First-principles data

[scalar-relativistic r2SCAN] free pair of neutral nitrogen and gold atoms, lowest electronic state found, positive if the Au end is positive: dipole moment μ at an interatomic distance of 0.2 Å = 0.29 D, dipole moment μ at an interatomic distance of 0.25 Å = -0.03 D, dipole moment μ at an interatomic distance of 0.3 Å = 0.04 D, dipole moment μ at an interatomic distance of 0.35 Å = 0.74 D, dipole moment μ at an interatomic distance of 0.4 Å = 1.07 D, dipole moment μ at an interatomic distance of 0.45 Å = -0.63 D
[r2SCAN-D4//PBE0-D3(BJ)] gas-phase reaction Ge(dmp)2 → Ge(dmp) + dmp, dmp: 3-dimethylaminopropyl (remark: not checked against measurements): BDE_298 = 253.4 kJ mol⁻¹